{"compound": "clean Co(0001)", "system": "surface Co atom (bonded to 9 Co, and to Se of the adsorbate; 0.1 Å above the adsorbate-free surface's top heavy atom; one of 3 alike) beside reacted H2Se (split into Se (on Co) and 2 × H (on Co)), adsorbed at a surface density of 1.19 × 10¹⁴ per cm²", "method": "PBEsol ΔSCF on r2SCAN+rVV10 geometries", "remark": "its lab check passed, but had no case like this; its calibration, in a metal, may not carry over; other products may be lower; about the mean of a spin-split line", "Co 2p3/2 binding energy (referenced to the Fermi level, calibrated to one measured line) [eV]": 778.21}